Simulation summary

| Crystal | Space group | System | Method | Remark | Result |
|---|---|---|---|---|---|
| CdZnTe2 | R3m | - | r2SCAN meta-GGA | - | unit-cell parameter a 4.470 Å; c-axis length 44.17 Å; theoretical density 5.646 g/cm³; average nearest-neighbor distance 2.712 Å |
| TaWGeSi₃ | P4mm, No. 99 | - | DFT (PBEsol) | - | heat of formation -0.4 eV atom⁻¹ |
| Ti₂SnN | R3m, No. 160 | - | DFT (PBEsol) | - | compression modulus 160 GPa |
| TiRh₄Zn₂Mg | P4/mmm, No. 123 | - | HSE06 hybrid DFT | doubtful: it includes the strain energy of another functional's geometry | heat of formation -0.8 eV atom⁻¹ |
| ordered Sn₀.₅Ge₀.₅Se₂ | C2, No. 5 | -2% strain applied along the [100] axis | MS2 | - | theoretical direct gap E_g,dir 1.960 eV |
| ordered In₀.₅Al₀.₂₅Ga₀.₂₅Te | P1, No. 1 | - | MGGAC | doubtful | electron effective mass 0.26 mₑ |
| ordered W₀.₂₅Mo₀.₇₅Se₂ | P-6m2, No. 187 | +1.5% strain applied along the [11-20] axis | r²SCANh | - | theoretical energy gap 1.4 eV |
| Ca₄TeSeF₄ | Cmmm, No. 65 | - | DFT (PBEsol) | doubtful: it relaxed to a cell whose proportions differ from the given one's by over 8% | average high-frequency dielectric constant 4.767; polarization-averaged long-wavelength refractive index 2.183 |
| HfMoS3Te | P3m1 | at 4 GPa | r²SCAN+D3(BJ) | - | mean atomic volume 20 Å³ per atom |
| LiCrO₂ | Cmcm, No. 63 | - | MACE-MPA-0 (machine-learned potential) | doubtful | highest Gamma-point phonon wavenumber of the calculated cell 581.6 cm^-1 |
| ordered AgAlSe₁.₅Te₀.₅ | C2, No. 5 | - | r2SCAN meta-GGA | - | theoretical direct gap E_g,dir 1.694 eV |
| Mn₂FeSi | F-43m, No. 216 | fixed Mn₂FeGe cell | DFT (PBEsol) | doubtful; without LO-TO splitting | highest optical phonon frequency at Γ 329 cm^-1 |